Simulation summary

optB88-vdW//r2SCAN+rVV10 gives the reaction Cu(dmap)2 → Cu(dmap)* + dmap* (Cu(dmap)2 = bis(1-dimethylamino-2-propoxo)copper) on bare Ru(0001) (1.57 nm² cell) (remark: r2SCAN+rVV10 missed its lab check on barriers; a higher saddle may lie on the way; the adsorbed molecule has a nearly broken bond) an E_a from the adsorbed state of 1.18 eV.
transition-state theory on optB88-vdW//r2SCAN+rVV10 predicts that the reaction [C5H15NSi]* + HfCl4 → [C5H15NSi]·HfCl4 at a full inhibitor layer of (dimethylamino)trimethylsilane (bound by SiMe3(NMe2) → SiMe3(NMe2)*; 0.9 per nm²) on amorphous Al2O3 with 7.2 × 10¹⁴ F atoms/cm² (1.11 nm² slab cell, gas phase at 10 Pa) (remark: not checked against measurements; one patch of a glass that a learned potential made; the slab has a lower form; with estimated vibrations) has a log10 of the site-normalized net reaction rate in s⁻¹ at 150 °C, with competing channels neglected of -17.3, a log10 of the site-normalized net reaction rate in s⁻¹ at 250 °C, with competing channels neglected of -12.1 and a log10 of the site-normalized net reaction rate in s⁻¹ at 350 °C, with competing channels neglected of -10.2.